First-principles data

LAK on r2SCAN geometries run on amorphous In-Ga-Zn oxide (In:Ga:Zn = 2:1:1), O atom (bonded to 2 In, 1 Ga and 1 Zn at 1.85 to 2.17 Å), defect-free, quenched sample 1 (remark: such values missed their lab check; a learned potential made the glass; the sign means little, as η is near 1) finished: NQCC C_Q for ¹⁷O = -1.95 MHz
r2SCAN + transition-state theory run on hydrogen interstitial in a-InGaZnO4, model 3 (168 atoms/cell) (remark: a learned potential made the glass; not checked against measurements) finished: ratio of proton to deuteron diffusion coefficients at 100 °C = 1.8, ratio of proton to deuteron diffusion coefficients at 200 °C = 1.6, ratio of proton to deuteron diffusion coefficients at 300 °C = 1.6, ratio of proton to deuteron diffusion coefficients at 400 °C = 1.5
ωB97M-V//ωB97X-D3(BJ) run on cleavage of the WO2–NH2 bond in gas-phase WO2(NH2) (remark: not checked against measurements; spin-contaminated) finished: D_0 = 4.67 eV
DD-RSH-CAM run on zinc blende GeSi (F-43m, #216), Nb(Si) finished: lowest thermodynamically stable charge state = -1 e
DFT (LDA) run on perovskite SrTiO3:La,Na (1 La_Sr + 1 Na_Sr per 4 f.u.), lowest arrangement found, stress-free, space group Amm2, pseudocubic axes a ≤ b ≤ c, single domain at 0 K and fixed strain (remark: the same calculation in r2SCAN+rVV10 missed its lab check; a very soft mode makes the permittivity uncertain along one axis; functionals disagree over twofold along one direction; functionals disagree on how polar it is; the soft mode is very sensitive to the pseudopotentials; the cell is polar, so this may be a frozen ferroelectric's response; omits the quantum motion that keeps real SrTiO3 non-polar) finished: min. principal dielectric constant (static) = 163, second-largest principal static dielectric constant = 325, largest eigenvalue of the static dielectric tensor = 670
RPBE on r2SCAN+rVV10 geometries run on free-standing monolayer h-BN with a four-atom hole (one N and its three neighbours) whose 6 rim atoms each carry one H, plus one adsorbed Ta atom (remark: the same calculation in r2SCAN+rVV10 missed its lab check) finished: energy of the transition state for crossing the sheet, with the free atom as zero = 0.44 eV, energy at the top of the pass-through path measured from the adatom state on the pristine monolayer = 0.54 eV
DD-r2SCAN run on m-hafnium oxide, Pd(Hf), net magnetization 1 μB (q = -1), 0 μB (q = -2), metastable geometry for q = -2 (remark: a lower electronic state was found; the host also self-traps holes; such values missed their lab check) finished: vertical photoluminescence energy for hole capture at charge -2 = 2.73 eV, E_abs for hole photoemission to the valence band from q = -1 (vertical) = 4.95 eV
rev-vdW-DF2 run on the reaction BH2F* → BH2* + F* on Mo(110) (remark: not checked against measurements) finished: surface reaction energy ΔE, each adsorbate in its own cell = -0.27 eV